First-principles data

Cs₂Cu₂HfSe₄ in P1 was studied in PBEsol, where its mean atomic volume equals 28.6 Å3/atom.
Within r2SCAN+rVV10, FeMoSe₄Cl in P4/nmm (remark: doubtful) is found to have a formation energy from the elements of -0.20 eV per atom.
Pr2CuN3 in Immm was studied in BEEF-vdW, where its density of states within about 0.2 eV of the Fermi energy equals 1.665 states/eV per atom, its spin polarisation near the Fermi level equals 91.89 % and its highest spin moment of any atom equals 1.611 Bohr magnetons.
Within PBEsol, lead zinc tungstate in Fm-3m is found to have a formation energy from the elements of -1.63 eV per atom.
Pt₂Ni₃Ge₄ in P3m1 was studied in MACE-MPA-0 (machine-learned potential), where its G_H equals 44.78 GPa, its VRH-averaged elastic modulus E equals 121.5 GPa, its elastic tensor component C11 equals 195.1 GPa, its elastic tensor component C12 equals 123.1 GPa, its elastic tensor component C13 equals 98.27 GPa and its elastic tensor component C33 equals 239.8 GPa.
Nb2WAl12 in Cm was studied in TM (remark: doubtful: it includes the strain energy of another functional's geometry), where its formation energy from the elements equals -0.16 eV per atom.
Ba₂Ir₂Al₇Cd in P2/m was studied in MACE-MPA-0 (machine-learned potential), where its mean atomic volume equals 22.5 Å3/atom.
Within HSE06, Ca₂MgRh₂ in Immm (remark: without LO-TO splitting) is found to have a maximum zone-center phonon frequency (no LO-TO splitting) of 301 cm^-1.